Calculations on a full inhibitor layer of diethyl sulfide (bound by Et2S → C2H5S* + C2H5*) on bare W(110) surface (inhibitor coverage 2.7 nm⁻² (molecules), 1.48 nm² cell) with optB88-vdW//r²SCAN+rVV10 (remark: r2SCAN+rVV10 missed its lab check on layers' densities and losses) yield a mean reaction energy per molecule of -2.88 eV and a reaction energy of putting back the most weakly held molecule of -2.61 eV.
Calculations on the gas-phase dissociative ionization e⁻ + OsO2 → OsO⁺ + O + 2 e⁻ with B2GP-PLYP-D3(BJ)//ωB97X-D3(BJ) (remark: not checked against measurements; a ground state's spin is unsure) yield a thermochemical threshold energy at 0 K of 15.57 eV.
Calculations on the reaction Zn(CH3)2(g) → ZnCH3* + CH3* (dissociative adsorption; ZnCH3 goes to the As atom and CH3 to the Ga atom) at two top atoms that surface each other across a trough (bare Ga and bare As) on adsorbate-free GaAs(110) (A = 1.35 nm² per surface cell) with ωB97M-V//r²SCAN+rVV10 (remark: r2SCAN+rVV10 missed its lab check on barriers) yield an activation barrier (from the adsorbed state) of 0.10 eV, a transition-state energy (relative to the separated reactants) of -0.58 eV, a reverse barrier of 0.30 eV and an overall barrier (largest rise from any state to a later one) of 0.10 eV.
Calculations on the gas-phase dissociative ionization e⁻ + Se(NHMe)2 → Se(NHMe)⁺ + NHMe + 2 e⁻ with ωB97M-V//ωB97X-D3(BJ) (remark: not checked against measurements) yield a thermochemical threshold energy at 0 K of 10.18 eV.
With rev-vdW-DF2, we obtain for CHC(a) → C2(a) + H(a) on the Ru(10-15) facet (remark: not checked against measurements) a reaction energy (each species adsorbed separately) of -0.01 eV.
With PBEsol, we obtain for 1L α-In2Se3 (at -2% biaxial strain, in a form with sixfold metals and the middle anion moved towards a lower metal, on the polar form's lattice) (remark: not checked against measurements) an energy relative to the polar form of -50.19 meV per 5-atom cell.
With PBEsol, we obtain for the band of the antisymmetric C-H stretch of CH3 bonded to N (the higher in wavenumber of 2 such; 3 modes per cell) at the reacting site after the step Si-H* + Hf(NMe2)4 → Si-Hf(NMe2)3* + HNMe2 on Si0.5Ge0.5(100)-(2×1), with one H on each dimer atom (1.2 nm² cell) (remark: one random arrangement of the alloy; the product may have lower forms) a mean length of the stretching bonds of 1.103 Å.
With RPBE-D3//r²SCAN+rVV10, we obtain for MeCHO adsorbed on β-Si3N4(0001) with 6.0 F and 6.0 NH per nm² (molecularly adsorbed at 0.67 per nm²) (remark: not checked against measurements) an adsorption energy (negative if bound) of -0.44 eV.
With r²SCAN-D4//PBE0-D3(BJ), we obtain for the gas-phase reaction MoOF → MoF + O (remark: not checked against measurements) a reaction enthalpy at 298 K of 633.1 kJ/mol.
Calculations on an O atom (bonded to 1 In, 1 Ga and 1 Zn; 3.72 Å from the defect) at an O vacancy holding two H (charge +2; as one H on metal and a hydroxyl; the missing O was bonded to 1 In, 1 Ga and 1 Zn; nearest metals Ga at 1.8 Å, In at 2.4 Å, Zn at 2.5 Å, Zn at 3.0 Å and Ga at 3.6 Å) in amorphous InGaZnO4 with r2SCAN (remark: such values missed their lab check; a learned potential made the glass) yield a quadrupole coupling C_Q of ¹⁷O of 4.35 MHz and a field-gradient asymmetry η of 0.73.
With RPBE, we obtain for delta-tantalum nitride in Fm-3m, cubic (remark: not checked against measurements; the lattice has imaginary phonons at 295 K in one or more functionals) a Fermi surface area summed over both spins of 64.7 Å⁻², a mean Fermi velocity of 10.8 ×10⁵ m/s and a density of states at the Fermi level of 0.414 states/(eV atom).
With r²SCAN+rVV10, we obtain for a gain peak (mostly the antisymmetric Si-O stretch of O bonded to two Si) in the infrared difference spectrum (after less before, reacting groups only, field normal to the surface, 20 cm-1 line width) of the step O-H* + SiMe2(NMe2)2 → O-SiMe(NMe2)2* + CH4 on low-cristobalite SiO2(101) (single-silanol coverage: 4.9 nm⁻²) (in-plane cell area of 1.6 nm²) (remark: such values missed their lab check in r2SCAN+rVV10; the product may have lower forms) a harmonic wavenumber of 1124 cm-1.
With ωB97M-V//ωB97X-D3(BJ), we obtain for the dissociation of HfCl(NH3) into Hf(NH3) and Cl in the gas phase (remark: not checked against measurements) a bond dissociation energy at 0 K of 5.62 eV.
With harmonic transition-state theory on optB88-vdW//rev-vdW-DF2, we obtain for the dissociation step SiO(a) → O(a) + Si(a) on PtSi(011) (Si-terminated, b < a < c) (remark: the same calculation in rev-vdW-DF2 missed its lab check on barriers; the surface itself rearranges) a log10 of the backward rate constant in s⁻¹ (300 °C, per site at unit coverages) of 11.3.
With r²SCAN-D4/SMD//B3LYP-D4, we obtain for the oxidation of the Si–Ge linkage in the SiGe model compound Si(GeH3)3–GeH3 with AcOOH in H2O (extra explicit H2O: 3, etchant: 1 mol/L, mechanism: one-step oxidation) (remark: this method missed its lab check; the change with temperature is unreliable; ωB97M-V's barriers for Ge and SiGe are far above those from measured etch rates) a log10 of the Eyring rate per bond in s⁻¹ (80 °C, 1 mol/L of etchant) of -1.9.
With r2SCAN, we obtain for an O vacancy with added 2 H near the interface of amorphous Al2O3 on amorphous InGaZn4O7 (0.4 Å into the amorphous Al2O3 from interface 2) (remark: one site in one model; one charge is only metastable; includes a wider rearrangement of the stack; the same calculation in HSE06 missed its lab check) a transition level above valence band of amorphous InGaZn4O7 (+2/+1) of 3.36 eV and a transition level above valence band of amorphous InGaZn4O7 (+2/0) of 1.98 eV.